| crystal | case | theory | remark | atoms-in-molecules (AIM) charge on Pt in the ground state [e] | net Bader charge of the core-ionized platinum atom, core-hole charge included [e] | range of initial-state Pt 4f7/2 core-level shifts among like atoms (max − min) [eV] |
|---|---|---|---|---|---|---|
| adsorbate-free Pt (111) facet | surface Pt atom (bonded to 9 Pt, and to C of the adsorbate; 0.2 Å above the adsorbate-free surface's top heavy atom; one of 2 alike) beside the adsorbed product of the step Ru(dmbd)(CO)3 → Ru(dmbd)(CO)2* + CO* (dmbd = 2,3-dimethylbutadiene), θ = 0.94 nm⁻² | r2SCAN on r2SCAN+rVV10 geometries | the program warned about the relaxation's electronic state; the product may have lower forms | 0.02 | 0.07 | 0.13 |